compound & system & functional & remark & mean nearest-neighbor distance of Zn [Å] & displacement of Zn from the lattice site [Å] & mean nearest-neighbor distance of the replaced atom in the undoped host [Å] \\
\hline
InAlP$_{2}$:Zn (P-4m2, [Zn] = 6.8×10²⁰ cm⁻³, 6.25% of In sites) & ordered alloy, periodic array of neutral dopants, at the undoped r2SCAN lattice, site symmetry -42m & r2SCAN & not checked against measurements & 2.398 & 0.00 & 2.538 \\